{"compound": "CsMnCoCl6", "space_group": "P312", "method": "MACE-MPA-0 (machine-learned potential)", "compression modulus [GPa]": 16}
{"compound": "AuPSr", "space_group": "I-4m2, tetragonal", "method": "PET-OMat-S (machine-learned potential)", "compression modulus [GPa]": 62}